Computed values

With RPBE, we obtain for the MnFeTe2(11-20) surface (P-3m1, trigonal) (8.3 Å slab) (remark: doubtful: it includes the strain energy of another functional's geometry) a γ_surf of 0.41 J/m².
Calculations on the hcp platinum(11-20) surface (8.3 Å slab) with revPBE (remark: doubtful: it includes the strain energy of another functional's geometry) yield a γ_surf of 1.66 J/m². Measurements on Pt (phase not stated) find a mean surface energy of 2.28 J/m² (at melting point).
With PBEsol, we obtain for the KZnBi(100) surface (P4/nmm, tetragonal) (11.8 Å slab) a γ_surf of 0.30 J/m².
Calculations on the TiMoGe2Si2(110) surface (F222, orthorhombic) (6.3 Å slab) with PBE yield a γ_surf of 1.87 J/m².
Calculations on the K2PtC2(11-20) surface (P-3m1, trigonal) (10.4 Å slab) with r²SCAN yield a γ_surf of 0.40 J/m².
With PBEsol, we obtain for the (100) surface of lautite (CuAsS) (17.1 Å slab) (remark: doubtful: it includes the strain energy of another functional's geometry) a γ_surf of 0.54 J/m².
Calculations on the (001) surface of NiAs2 (nickel diarsenide) (C2/c, monoclinic) (5.2 Å slab) with PBE (remark: doubtful: it includes the strain energy of another functional's geometry) yield a γ_surf of 0.92 J/m².
With PBEsol, we obtain for the (110) surface of RuCo3Ni2 (Pmmm) (4.1 Å film) a γ_surf of 2.38 J/m².
Calculations on the α-trilithium antimonide(0001) surface (4.2 Å slab) with RPBE+D3 yield a γ_surf of 0.58 J/m².
Calculations on the Sb2SeTe2(010) surface (C2/m, monoclinic) (4.2 Å slab) with PET-MAD-S 1.6+D3(BJ) (machine-learned potential) yield a γ_surf of 0.25 J/m².
Calculations on the (110) surface of ScVGe4 (F222) (4.4 Å film) with LDA (remark: doubtful: it includes the strain energy of another functional's geometry) yield a γ_surf of 1.21 J/m².
With PBEsol, we obtain for the (101) surface of Bi2O2Te (bismuth oxytelluride) (I4/mmm, tetragonal) (3.8 Å slab) a γ_surf of 0.43 J/m².
Calculations on the tetragonal iron hemiboride(101) surface (I4/mcm, tetragonal) (4.8 Å slab) with LDA (remark: doubtful: it includes the strain energy of another functional's geometry) yield a γ_surf of 3.39 J/m².
Calculations on the (001) surface of CdSb (cadmium monoantimonide) (Pbca, orthorhombic) (8.7 Å slab) with PBE yield a γ_surf of 0.23 J/m².
Calculations on the (11-20) surface of HgSnN2 (R3m) (7.1 Å film) with MACE-MPA-0 (machine-learned potential) yield a γ_surf of 0.58 J/m².
Calculations on the TiMo(100) surface (Cmmm, orthorhombic) (11.1 Å slab) with PBE yield a γ_surf of 2.45 J/m².
Calculations on the (010) surface of GaAl2P3 (Imm2) (17.4 Å film) with PBEsol yield a γ_surf of 1.04 J/m².
With optB88-vdW, we obtain for the (001) surface of Ni2Cu3 (Immm) (6.2 Å film) (remark: doubtful: it includes the strain energy of another functional's geometry) a γ_surf of 1.80 J/m².
With PBEsol, we obtain for the Pt2Mo-type VNi2(100) surface (3.7 Å slab) a γ_surf of 2.96 J/m².
With PBEsol, we obtain for the MnP-type platinum monogermanide(001) surface (9.1 Å slab) a γ_surf of 1.37 J/m².
Calculations on the fcc metallic silver(111) surface (12.0 Å slab) with LDA (remark: doubtful: it includes the strain energy of another functional's geometry) yield a γ_surf of 1.15 J/m². Experiment gives Ag (Fm-3m) a mean surface energy of 1.1 J/m² (solid-vapour, at the melting point).
With optB88-vdW, we obtain for the TiW(010) surface (Cmmm, orthorhombic) (11.4 Å slab) (remark: doubtful: it includes the strain energy of another functional's geometry) a γ_surf of 2.56 J/m².
With r²SCAN, we obtain for the O'3-sodium nickel dioxide(100) surface (10.0 Å slab) a γ_surf of 1.27 J/m².
Calculations on the MAX-phase Ta2GaC(10-10) surface (8.0 Å slab) with PET-OMat-S (machine-learned potential) yield a γ_surf of 2.67 J/m².
With r²SCAN, we obtain for the ordered Ta0.5Nb0.5C(100) surface (C2/m, monoclinic) (4.4 Å slab) (remark: doubtful: it includes the strain energy of another functional's geometry) a γ_surf of 1.69 J/m².
Calculations on the NaHg(001) surface (Cmcm, orthorhombic) (10.7 Å slab) with r²SCAN (remark: doubtful: it includes the strain energy of another functional's geometry) yield a γ_surf of 0.32 J/m².
Calculations on the PtNiGe(010) surface (Pmmn, orthorhombic) (11.0 Å slab) with r²SCAN yield a γ_surf of 1.64 J/m².
Calculations on the In2AlAs3(100) surface (I-4m2, tetragonal) (4.2 Å slab) with PBEsol yield a γ_surf of 0.53 J/m².
Calculations on the GeSiN2O(010) surface (Cm, monoclinic) (4.5 Å slab) with RPBE (remark: doubtful: it includes the strain energy of another functional's geometry) yield a γ_surf of 1.83 J/m².
With AM05, we obtain for the YRu2P2(100) surface (I4/mmm, tetragonal) (6.0 Å slab) (remark: doubtful: it includes the strain energy of another functional's geometry) a γ_surf of 2.25 J/m².
With PBEsol, we obtain for the pyrite-type nickel disulphide(110) surface (3.9 Å slab) a γ_surf of 0.74 J/m².
Calculations on the WPt(001) surface (Pmma, orthorhombic) (10.0 Å slab) with SevenNet-l3i5 (machine-learned potential) yield a γ_surf of 1.44 J/m².